Computed values

1. Ge6As5P, free-standing 2D crystal: MACE-MPA-0+D3(BJ) (machine-learned potential) energy of mixing from GeP and GeAs as such sheets 1.098 meV/atom